Calculated properties

r2SCAN with HSE06 band edges gives titanium-site lanthanum (La$_{Ti}$) in anatase TiO$_2$ (space group I4$_1$/amd) (remark: such peaks were too low in GaN; this method missed its lab check on levels) a PL peak position for radiative electron capture by the 0 charge state of 1.23 eV.
r2SCAN with HSE06 band edges predicts that tellurium-site chromium (Cr$_{Te}$) in alpha-TeO$_2$ (space group P4$_1$2$_1$2) (remark: such peaks were too low in GaN; this method missed its lab check on levels) has a PL peak position for radiative electron capture by the 0 charge state of 1.15 eV.